Computed values

Formula	Case	Method	Substitution energy [eV]
germanium selenide	point defect Pb_Ge in a sheet, substitution level 1/16	DFT-PBEsol	-0.34